Simulation summary

TaCu2 (P63/mmc) by r2SCAN meta-GGA -> formation enthalpy 0.07 eV per atom
CdSmCsTe3 (Cmcm) by r²SCAN+rVV10 -> formation enthalpy -1.31 eV per atom